Simulation summary

1. Be2SnSiAs4 (space group I-4): r2SCAN + spin-orbit coupling (remark: The undoped crystal's own electrons and holes change the coefficient by 10 μV/K or more up to 10¹⁸ per cm³ at 900 K, and the second set's often at heavier doping and lower temperature too. Those values hang on the gap, and on giving electrons and holes the same relaxation time. r2SCAN usually makes a gap too narrow. HSE06 gives these bands a gap of 1.20 eV) σa/τ (undoped, 600 K) 0.00076 ×10¹⁸ per Ω m s, σa/τ (undoped, 900 K) 0.026 ×10¹⁸ per Ω m s, ratio of c-axis electrical conductivity to relaxation time at 600 K without doping 0.00043 ×10¹⁸ per Ω m s, ratio of c-axis electrical conductivity to relaxation time at 900 K without doping 0.015 ×10¹⁸ per Ω m s
2. Cr2Se3 (space group P-31c): r2SCAN arithmetic mean of the phonon frequencies 177 cm^-1, TD derived from the average phonon frequency 339 K, largest phonon band gap 0 cm^-1, phonon zero-point energy EZP 32.9 meV atom⁻¹, mass-specific isochoric heat capacity at 298 K 0.342 J g⁻¹ K⁻¹
3. molybdic anhydride (MoO3) (space group No. 7): r2SCAN average frequency weighted by the Mo partial VDOS 281 cm^-1, average frequency weighted by the O partial VDOS 452 cm^-1
4. calcium nitride fluoride (Ca2NF) (space group No. 227), free holes: r2SCAN + spin-orbit coupling (remark: The holes are so heavy that they may hop rather than move in bands, which the calculation assumes) (S²σ/τ)_max at T = 300 K 27 ×10¹⁰ W/(m K² s), (S²σ/τ)_max at T = 600 K 28 ×10¹⁰ W/(m K² s), (S²σ/τ)_max at T = 900 K 27 ×10¹⁰ W/(m K² s)